Calculated properties

Zn→Al substitution (Zn in place of Al) at the Σ3 (111)[1-10] symmetric tilt GB in CsCl-structure RhAl, most energetically favourable site, 1 impurity atom per 0.61 nm²
functional: r2SCAN
shortest Zn-Al distance from the solute: 2.34 Å
shortest Zn-Rh distance from the solute: 2.51 Å
Voronoi volume of the Zn solute: 13.8 Å³